DFT results

DFT-r2SCAN gives CdRbSb (space group P6₃/mmc) a mean electron effective mass of 0.04 electron masses.

N12 gives Br₆RhSc (space group C2) (remark: doubtful) a mean electron effective mass of 2.95 electron masses.

DFT (LDA) gives Mg₂STe (space group P3m1) a mean electron effective mass of 0.23 electron masses.

DFT-HSE06 predicts that Hf₂KO₆Sc (space group Imm2) has a mean electron effective mass of 1.42 electron masses.

DFT (LDA) gives Cu₂GaScTe₄ (space group I-4) a mean electron effective mass of 0.54 electron masses.

DFT-r2SCAN predicts that Li₄N₆SiSnSr₃ (space group Cm) has a mean electron effective mass of 0.35 electron masses.

DFT-r2SCAN predicts that Al₇AsSb₆ (space group R3m) has a mean electron effective mass of 0.17 electron masses.

DFT-PBEsol gives BiInO₇Y₂ (space group Ama2) a mean electron effective mass of 0.38 electron masses.

mBEEF predicts that CaBi2S4 (space group R-3m) has a mean electron effective mass of 0.34 electron masses.

DFT-PBEsol predicts that CsKLiTe₄V (space group I-4) has a mean electron effective mass of 1.14 electron masses.

DFT-r2SCAN gives Cs2AuH (space group R-3m) a mean electron effective mass of 0.40 electron masses.

DFT-r2SCAN gives BaAs2Bi (space group C2/m) (remark: doubtful: the gap is so narrow that the bands may be inverted) a mean electron effective mass of 0.31 electron masses.